Computed values

formula & symmetry & system & theory & b* value & chroma C* & solar absorptance of a flat surface [%] & light transmittance τ$_{v}$ of a layer of thickness 10 nm under daylight illumination [%] & width of the energy window where the principal components of Re ε differ in sign [eV] & reflectance difference between polarizations at 633 nm [points] \\
\hline
Cu3Ru4O12 & Im-3 & wavelength: 633, thickness: 10 & r2SCAN & -1 & 3 & 65 & 52 & 0.00 & 0 \\